formula & space group & system & functional & result \\
\hline
CuCd$_2$GaS$_4$ & #31 & - & r²SCAN & formation energy -0.7 eV atom⁻¹ \\
Ti$_3$SbN & #221 & - & r²SCAN & atomic volume 15 Å^3/atom \\
scheelite-type barium molybdate & - & (001) face & r²SCAN & adsorption energy (E$_{ads}$) of H$_2$O -0.70 eV \\
Co$_6$AlGe & #123 & - & GGA-PBEsol & compression modulus 212 GPa \\